Computed values

(110)-oriented Mg₄ScRh₅ surface in #123, 4.4 Å film
functional: SevenNet-0 (machine-learned potential)
surface energy per unit area: 1.54 J/m²

(110)-oriented CaAuInGa surface in #36, 12.5 Å film
functional: LDA
electron work function: 2.78 eV